Calculated properties

Calculations on CrTi2Zr2N5 [I4/mmm] with HLE17 yield a density of states N(E) averaged over approximately E_F ± 0.4 eV of 0.401 states/eV per atom, a spin polarization ratio near the Fermi energy of 13.21 % and a max. atomic spin moment m_s of 3.487 Bohr magnetons.

With DFT-LDA, we obtain for N substituting for C in MgZr3C2 [P63/mmc] (1 in 12) a density of states N(E) averaged over approximately E_F ± 0.4 eV of 0.575 states/eV per atom.

With revTPSS, we obtain for RhIr3Cr12 [Fm-3] a density of states N(E) averaged over approximately E_F ± 0.4 eV of 1.385 states/eV per atom.

Calculations on P substituting for S (site 3 of 3) in Ag3TeS3 [P21/m] (1 in 12) with DFT (PBEsol) yield a density of states N(E) averaged over approximately E_F ± 0.4 eV of 0.215 states/eV per atom.

With r²SCAN+D3(BJ), we obtain for a neutral Pt-on-In antisite defect in In2PtHf6 [P-62m] (27-atom supercell) a density of states N(E) averaged over approximately E_F ± 0.4 eV of 0.828 states/eV per atom.

Calculations on a Pd substitutional (12-fold site) in W [Pm-3n] (substituted fraction x = 1/32) with HISS yield a density of states N(E) averaged over approximately E_F ± 0.4 eV of 0.305 states/eV per atom.

Calculations on Hf2MoPt [Fm-3m] with DFT-LDA yield a density of states N(E) averaged over approximately E_F ± 0.4 eV of 0.429 states/eV per atom.

With vdW-DF3-opt1, we obtain for Pd4MnTi3 [P4/mmm] a density of states N(E) averaged over approximately E_F ± 0.4 eV of 0.668 states/eV per atom.

With r²SCAN+rVV10+SOC, we obtain for a Zn atom occupying a Si lattice site in Ni2ZrSi2 [I4/mmm] (substituted fraction x = 1/10) a density of states N(E) averaged over approximately E_F ± 0.4 eV of 0.614 states/eV per atom.

Calculations on a neutral Ru vacancy in Ru2BiLaO6 [Imm2] (30-atom supercell) with r²SCAN+D3(BJ) yield a density of states N(E) averaged over approximately E_F ± 0.4 eV of 0.315 states/eV per atom, a spin polarization ratio near the Fermi energy of -83.68 %, a total magnetization of the cell of 7.999 Bohr magnetons and a max. atomic spin moment m_s of 1.087 Bohr magnetons.

With DFT-LDA, we obtain for a Ti atom occupying an Ir lattice site in rutile-type IrO2 (substituted fraction x = 1/8) a density of states N(E) averaged over approximately E_F ± 0.4 eV of 0.425 states/eV per atom.

With r2SCAN meta-GGA, we obtain for Ti3SiGe2 [P63/mmc] a density of states N(E) averaged over approximately E_F ± 0.4 eV of 0.346 states/eV per atom.